Calculated properties

Within PBEsol, Zr-site Sb in lanthanum zirconium oxide pyrochlore (1/8 substitution) is found to have a total spin moment per cell of 1 Bohr magnetons and a maximum atom-resolved spin moment of 0.193 Bohr magnetons.

Within MGGAC, I substituting for S (8-fold site) in CeS2 (P4/nmm) (1 in 16) (remark: doubtful: the cells may be in different spin or electronic states, so their differences needn't come from the stated change) is found to have a total spin moment per cell of 6.277 Bohr magnetons.

Ru-site Os in tetragonal CaRuO4 (I41/amd) (1/8 substitution) was studied in r²SCAN+rVV10, where its total spin moment per cell equals 0.000 Bohr magnetons and its maximum atom-resolved spin moment equals 0.890 Bohr magnetons.

Within B3LYP, As-site Sn (site 2 of 3) in monoclinic In6NAs5 (Cm) (1/15 substitution) (remark: doubtful) is found to have a total spin moment per cell of 0.500 Bohr magnetons and a maximum atom-resolved spin moment of 0.130 Bohr magnetons.